Computed values

elemental silicon-V (initial structure: P6/mmm) was studied in LDA, where its DOS within ~0.4 eV of E_F equals 0.377 states/eV per atom.